First-principles data

compound	space group	case	functional	remark	result	measured
TiCoGe(10-10) surface	P6_3mc, no. 186	thickness t = 3.4 Å	DFT-r2SCAN	-	N(E) within ~0.2 eV of EF 0.898 states/eV per atom; spin polarisation near the Fermi level -35.66 %; maximum atom-resolved spin moment 1.853 Bohr magnetons	-
Ti2SiGe	Pmmm	neutral Ge-on-Si antisite, 32-atom cell	DFT-r2SCAN	-	N(E) within ~0.4 eV of EF 0.560 states/eV per atom	-
Sr2PtIn6(10-10) surface	P-3m1, no. 164	thickness t = 11.2 Å	HISS+SOC	doubtful	N(E) within ~0.2 eV of EF 0.336 states/eV per atom	-
In3GaSe4	Cm, no. 8	-	HISS+SOC	-	me* 0.14 m0	-
Pt2Pd4GeSi2	P1	Ni substituting for Pt (3-fold site), 1 in 6	DFT-HSE06	-	N(E) within ~0.4 eV of EF 0.166 states/eV per atom	-
Y2Sc3GaN6	C2/m	(100) surface, 6.9 Å film	DFT-HSE06	-	calculated minimum vertical band gap 1.764 eV	-
PtPd2Te6	-	(11-20) film, about 10 Å thick ({10-10} on the underlying hexagonal axes)	DFT-PBEsol	-	N(E) within ~0.2 eV of EF 0.385 states/eV per atom	-
SrSn4	C2/c, no. 15	lead replacing tin (11-fold site), substitution level 1/24	DFT-r2SCAN	-	unit-cell parameter a 4.675 Å; unit-cell parameter b 17.48 Å; lattice parameter c 7.130 Å; mean dopant-site bond length (CN = 11) 3.421 Å; relative variation of the volume per atom 0.519 %	-
Cu2O	Pn-3m	Ge substituting for Cu, 3.12% Ge	DFT-HSE06	-	calculated largest Eg near the Fermi energy 1.290 eV; calculated energy gap between occupied and unoccupied states 0.000 eV	undoped Cu2O (cubic, Pn-3m): band gap = 2.17 eV (298 K)
Sr2Sc2Bi2S	I4/mmm, no. 139	-	PET-MAD-S 1.6 (machine-learned potential)	-	arithmetic mean of the Voigt and Reuss shear moduli 25.82 GPa; Hill-averaged Young's modulus 64.52 GPa; C11 106.6 GPa; C12 17.04 GPa; C13 13.20 GPa; C33 87.79 GPa	-
La2GeI2	P-3m1, no. 164	-	HSE06+D3(BJ)	-	calculated minimum vertical band gap 0.763 eV; directional harmonic mean hole mass ⟨1/mh*⟩⁻¹ 0.747 m0	-
Ag4AuSnBiSb	I2_12_12_1, no. 24	-	rMS-RPBEl	-	N(E) within ~0.4 eV of EF 0.349 states/eV per atom	-
HfMn2P2	I4/mmm, no. 139	-	DFT-r2SCAN	-	cell volume per atom 13 A^3/atom	-
HfTi2SiC4(11-20) surface	P3m1, no. 156	thickness t = 8.4 Å	r2SCAN+rVV10	-	conduction band minimum below the vacuum level 3.0 eV	-
ZrTiMn4	-	(10-10)-oriented film, around 12 angstroms thick, outermost manganese swapped out for cobalt	DFT-PBEsol	doubtful	mean nearest-neighbour (NN) spacing 2.447 Å; distance between the outermost atomic planes 11.23 Å; substituent–host nearest-neighbor distance in the film 2.335 Å	-
SrAuAg(110) surface	Pnma, no. 62	thickness t = 4.0 Å	DFT-HSE06	-	calculated electronic band gap 0.0 eV	-
CrPdAu2	P4/mmm, no. 123	neutral gold-on-palladium antisite, 32-atom supercell	DFT-r2SCAN	-	N(E) within ~0.4 eV of EF 0.570 states/eV per atom; spin polarisation near the Fermi level 73.18 %; total spin magnetic moment of the cell 34.69 Bohr magnetons; maximum atom-resolved spin moment 3.913 Bohr magnetons	-
MgZn3O4	-	(100) film, about 11 Å thick, with Sn for the outermost Zn	HSE12	-	calculated minimum vertical band gap 3.141 eV	-
zinc silicate	I-42d, no. 122	ruthenium replacing zinc, substitution level 1/16	AM05	doubtful	calculated largest Eg near the Fermi energy 1.875 eV	undoped Zn2SiO4 (willemite, R-3): band gap = 5.4 eV
MnCo2Ga4	P4/mmm	neutral B interstitial, 28-atom cell	SOGGA11	doubtful	total spin magnetic moment of the cell 1.756 Bohr magnetons	-
Cu8Sn(001) surface	I4/mmm, no. 139	thickness t = 7.4 Å	DFT-PBEsol	-	surface formation energy 1.5 J/m²	-
Ti4Ge2AlPb	P2/m, no. 10	-	HSE12	-	cell volume per atom 19 A^3/atom	-
Rh5Ge3(100) surface	Pbam, no. 55	thickness t = 10.8 Å	DFT-r2SCAN	-	surface formation energy 1.6 J/m²	-
Ba2Sn3O8(110) surface	C2/m, no. 12	thickness t = 5.7 Å	DFT-HSE06	-	surface formation energy 0.8 J/m²	-